Computed values

Formula  System  Functional  Remark  Φ_coated − Φ_uncoated [eV]
uncoated TiN(100) substrate  ordered monolayer of the phosphonic acid C11H23O3P (R-PO(OH)2 → RPO3H* + ½ H2, R = undec-10-enyl), molecular coverage 3.2 nm⁻², 2 per periodic cell  BEEF-vdW on rev-vdW-DF2 geometries  this kind of calculation missed its lab check; such changes were mostly too negative  0.68